Simulation summary

According to SevenNet-l3i5+D3(BJ) (machine-learned potential), a bismuth oxyselenide(100) slab in C2/c (16.5 Å thick film) has a surface energy of 0.49 J/m^2.
According to r2SCAN, an YNiGeSi(001) slab in Cmcm (6.0 Å thick film) has a surface energy of 1.41 J/m^2.
According to HISS, a L21 TiPd2Al(110) slab (10.9 Å thick film) (remark: doubtful: it includes the strain energy of another functional's geometry) has a surface energy of 1.61 J/m^2.
At the MS1 level, the (11-20) surface of HfZr2TiN4 in P3m1 (6.2 Å film) (remark: doubtful: it includes the strain energy of another functional's geometry) shows a surface energy of 2.37 J/m^2.
At the HSE12 level, a CaPtSi(010) slab in Pnma (4.3 Å thick film) (remark: doubtful: it includes the strain energy of another functional's geometry) shows a surface energy of 0.88 J/m^2.
At the r2SCAN level, a ScAg2InO4(10-10) slab in P-3m1 (5.6 Å thick film) shows a surface energy of 0.82 J/m^2.
According to SOGGA, a Nb2NiAl3(10-10) slab in P63/mmc (4.4 Å thick film) (remark: doubtful: it includes the strain energy of another functional's geometry) has a surface energy of 2.40 J/m^2.
According to MS-PBEl, a TiMoTaC3(010) slab in C2/m (4.6 Å thick film) (remark: doubtful: it includes the strain energy of another functional's geometry) has a surface energy of 3.34 J/m^2.
At the BEEF-vdW level, the (11-20) surface of ZrPdSn in P63/mmc (9.3 Å film) (remark: doubtful: it includes the strain energy of another functional's geometry) shows a surface energy of 1.31 J/m^2.
According to LDA, a Ti2ZnN(001) slab in Cmcm (4.1 Å thick film) has a surface energy of 2.27 J/m^2.
At the r2SCAN level, a Co8Cu(001) slab in I4/mmm (5.2 Å thick film) shows a surface energy of 2.41 J/m^2.
At the PBEsol level, a CoPdNi(100) slab in C2/m (21.3 Å thick film) shows a surface energy of 2.08 J/m^2.
At the MACE-MPA-0 (machine-learned potential) level, the (001) surface of CaZnO2 in Pnma (10.7 Å film) shows a surface energy of 1.07 J/m^2.
According to PBEsol, the (101) surface of Tb2BiO2 in I4/mmm (3.7 Å film) has a surface energy of 0.89 J/m^2.
At the r2SCAN+rVV10 level, a KNaTeBr6(11-20) slab in P312 (14.7 Å thick film) shows a surface energy of 0.30 J/m^2.
At the PBEsol level, a NbW8(100) slab in I4/mmm (19.0 Å thick film) shows a surface energy of 4.35 J/m^2.
According to PET-OMat-S (machine-learned potential), the (110) surface of VCrIrSi in F-43m (8.2 Å film) has a surface energy of 2.09 J/m^2.
At the r2SCAN+SOC level, an AgAl8(001) slab in I4/mmm (8.0 Å thick film) shows a surface energy of 1.09 J/m^2.
According to HSE06, a Sc4PtAu2Zn(11-20) slab in R-3m (11.7 Å thick film) (remark: doubtful: it includes the strain energy of another functional's geometry) has a surface energy of 1.27 J/m^2.
At the LDA level, the (100) surface of UMn4P2 in P42/mnm (3.5 Å film) (remark: doubtful) shows a surface energy of 2.99 J/m^2.
According to HSE06, the (110) surface of ZrTi2Nb6 in C2/m (8.3 Å film) (remark: doubtful: it includes the strain energy of another functional's geometry) has a surface energy of 2.25 J/m^2.
According to r2SCAN, a Rh2CoSe6(100) slab in C2/m (9.1 Å thick film) has a surface energy of 0.72 J/m^2.
According to PET-OMAD-S (machine-learned potential), the (11-20) surface of CaMgAu2 in R-3m (7.0 Å film) has a surface energy of 0.84 J/m^2.
According to PET-OMat-S (machine-learned potential), the (010) surface of Ca3Mg2In3 in Immm (4.9 Å film) has a surface energy of 0.48 J/m^2.
At the r2SCAN level, a MgRhSi2(010) slab in Cmcm (8.9 Å thick film) shows a surface energy of 1.23 J/m^2.
At the GAM level, a barium zincate(100) slab in Pna21 (12.6 Å thick film) (remark: doubtful: it includes the strain energy of another functional's geometry) shows a surface energy of 0.40 J/m^2.
At the PBEsol level, the (001) surface of Ta2Pt in I4/mmm (12.7 Å film) shows a surface energy of 3.52 J/m^2.
At the SevenNet-0 (machine-learned potential) level, the (110) surface of Cr2FeAl in F-43m (4.0 Å film) shows a surface energy of 2.32 J/m^2.
According to HSE06, the (100) surface of LaAg2Al2 in I4/mmm (4.5 Å film) (remark: doubtful: it includes the strain energy of another functional's geometry) has a surface energy of 1.16 J/m^2.
At the PBEsol level, a CoGa2Al6(001) slab in Immm (6.2 Å thick film) shows a surface energy of 1.00 J/m^2.
According to r2SCAN, the (001) surface of WSTe in F-43m (15.2 Å film) has a surface energy of 0.42 J/m^2.
At the r2SCAN level, a Li2AuSn2(001) slab in I41/amd (9.8 Å thick film) shows a surface energy of 0.99 J/m^2.